Simulation summary

crystal  symmetry  functional  remark  result  measured
VOF2  Cc  DFT-HSE06  -  theoretical smallest direct gap 3.91 eV  -
AuCuBr4  P-1  DFT-HSE06  -  theoretical smallest direct gap 1.31 eV  -
Mo2VAlO6  R32  DFT-r2SCAN  -  theoretical smallest direct gap 0.79 eV  -
Al3CrO7H2  Cc  r2SCAN+U  -  theoretical smallest direct gap 3.43 eV  -
ThNaKF6  P-3  DFT-HSE06  -  theoretical smallest direct gap 9.32 eV  -
Heusler SnZrRu2  -  DFT-HSE06  -  theoretical smallest direct gap 0.53 eV  -
WTm2O6  P42/mnm  DFT-PBE  4f levels left out  theoretical smallest direct gap 2.70 eV  -
Cs4Pb2Sn3  P21  DFT-HSE06  -  theoretical smallest direct gap 1.20 eV  -
NbCsCl3  P-6m2  r2SCAN+rVV10  -  theoretical smallest direct gap 1.51 eV  -
ZnK2O2  Ibam  DFT-HSE06  -  theoretical smallest direct gap 3.72 eV  -
W2Rb3Cl9  P63/mmc  HSEsol  -  theoretical smallest direct gap 2.04 eV; theoretical SOC-corrected band gap 1.85 eV; mass density 4.16 g/cm3; energy relative to the most stable decomposition products 28 meV/atom  -
ordered Ba0.5Sr0.5O2  I-42d  DFT-HSE06  -  theoretical smallest direct gap 4.79 eV  -
rubidium hexachloroplumbate(IV) (Rb2PbCl6)  Fm-3m  DFT-HSE06  -  theoretical smallest direct gap 2.39 eV  -
aluminium antimonide (AlSb)  F-43m  DFT-r2SCAN  -  theoretical smallest direct gap 2.03 eV  smallest direct gap = 2.2 eV
MgMn2P2  P-3m1  HSE06+D3  -  theoretical smallest direct gap 1.92 eV  -
Nb2Ba3O8  R-3  r2SCAN+rVV10  -  theoretical smallest direct gap 5.41 eV  -